DFT results

Calculations on LaY$_5$Cl$_6$ (lanthanum yttrium chloride) in Cm, monoclinic with LDA (remark: doubtful: it includes the strain energy of another functional's geometry) yield a ΔE$_{mix}$ vs. R$\bar{3}$m YCl and R$\bar{3}$m LaCl of 2.394 meV/atom.